- Ba2Ga2SiO7 in P21, (100) surface, ending in half a plane of Ba over O, from the bulk band edges: r2SCAN meta-GGA EA -1.12 eV
- LiNbF6 in R-3, (10-14) surface, ending in half a plane of F over half a plane of F and LiNbF2, from the bulk band edges: r2SCAN meta-GGA EA 4.70 eV
- CdZnSe2(010) surface in Cm, terminated by CdZnSe2 over CdZnSe2, from the bulk band edges: HSE06 hybrid DFT EA 4.30 eV
- HgCdTe2 in Pmn21, (010) surface, ending in HgTe over HgTe, from the bulk band edges: r2SCAN+rVV10 EA 4.88 eV